First-principles data

At the r²SCAN+rVV10 level, Sb2Te3 in R-3m (tetradymite structure, in shear on (0001) along [1-100], other stresses relaxed) shows a gap between the layers (at 7% shear strain) of 3.131 Å.